HfNiSi2 (Pmn2_1, no. 31) by TM → density of states N(E) averaged over approximately E_F ± 0.2 eV 0.281 states/eV per atom
Ta2Ru (P4/mmm, no. 123) by r²SCAN → density of states N(E) averaged over approximately E_F ± 0.2 eV 0.763 states/eV per atom
FePdNi (I4mm, no. 107) by LDA → density of states N(E) averaged over approximately E_F ± 0.2 eV 0.816 states/eV per atom, Fermi-surface average of v_F 3.754 10⁵ m/s, degree of spin polarisation around E_F -54.65 %, largest atomic spin magnetic moment 2.681 μ_B
Mo4Rh3Pt (Cmm2, no. 35) by GGA-PBEsol → density of states N(E) averaged over approximately E_F ± 0.2 eV 0.617 states/eV per atom, Hill-averaged shear modulus G_H 166.2 GPa, VRH-averaged elastic modulus E 420.7 GPa, VRH Poisson's ratio 0.266, speed of sound (longitudinal, polycrystalline) 6.380 km/s, transverse elastic wave velocity in the polycrystal 3.603 km/s
ZrTiTe4 (C2/m, no. 12) by rev-vdW-DF2 → density of states N(E) averaged over approximately E_F ± 0.2 eV 0.417 states/eV per atom
Pd2Ag2Zn (I4/mmm) by GGA-PBEsol → density of states N(E) averaged over approximately E_F ± 0.2 eV 0.244 states/eV per atom, Hill-averaged shear modulus G_H 50.49 GPa, VRH-averaged elastic modulus E 136.1 GPa, single-crystal elastic constant C11 210.5 GPa, single-crystal elastic constant C12 100.3 GPa, single-crystal elastic constant C13 136.1 GPa
PbGe7 (I-42m, no. 121) by r²SCAN+rVV10+SOC → density of states N(E) averaged over approximately E_F ± 0.2 eV 0.023 states/eV per atom
TaPt6Al (P4/mmm) by r²SCAN → density of states N(E) averaged over approximately E_F ± 0.2 eV 0.183 states/eV per atom
TaCu5 (P-62m, no. 189) by r²SCAN+SOC → density of states N(E) averaged over approximately E_F ± 0.2 eV 0.398 states/eV per atom
Hf3TiIr4 (Imm2, no. 44), -1.5% biaxial strain in the (100) plane, other dimensions held by GGA-PBEsol → density of states N(E) averaged over approximately E_F ± 0.2 eV 0.695 states/eV per atom, ΔE vs. the undeformed cell 12.60 meV/atom, direction-averaged in-plane stress σ_ip (positive for tension) -8.352 GPa
1T-NbSe2 (P-3m1), +1.5% uniaxial strain along [1-100], other dimensions held by rVV10 → density of states N(E) averaged over approximately E_F ± 0.2 eV 0.672 states/eV per atom, Fermi-surface average of v_F 4.085 10⁵ m/s, ΔE vs. the undeformed cell 1.770 meV/atom, uniaxial stress (+ tensile, − compressive) 1.626 GPa
Cu2IrZn (P4/mmm, no. 123) by HSE → density of states N(E) averaged over approximately E_F ± 0.2 eV 0.392 states/eV per atom, Fermi-surface average of v_F 5.935 10⁵ m/s
ZrMo2B2 (I4/mmm), on the lattice of ZrV2B2 by HSE → density of states N(E) averaged over approximately E_F ± 0.2 eV 0.217 states/eV per atom
MoNiCuAl (F-43m) by GGA-PBEsol → density of states N(E) averaged over approximately E_F ± 0.2 eV 1.157 states/eV per atom, Fermi-surface average of v_F 2.154 10⁵ m/s, degree of spin polarisation around E_F 25.28 %, Hill-averaged shear modulus G_H 30.87 GPa, VRH-averaged elastic modulus E 87.88 GPa, single-crystal elastic constant C11 194.0 GPa
HfTiTe4 (P2/m, no. 10) by LDA → density of states N(E) averaged over approximately E_F ± 0.2 eV 0.415 states/eV per atom
Hf2InGa (Amm2, no. 38) by HISS → density of states N(E) averaged over approximately E_F ± 0.2 eV 0.432 states/eV per atom, Fermi-surface average of v_F 7.142 10⁵ m/s